crystal & space group & functional & remark & E$_{mix}$ (ref. AlInGa$_2$Sb$_4$ and AlInGa$_2$As$_4$, both Pm) [meV per atom] \\
\hline
AlInGa2Sb2As2 & Pm & PBE+D3(BJ) & doubtful: it includes the strain energy of another functional's geometry & 22.88 \\
ordered Al$_{0.25}$In$_{0.25}$Ga$_{0.5}$Sb$_{0.75}$As$_{0.25}$ & Pm, No. 6 & GGA-PBEsol & - & 29.64 \\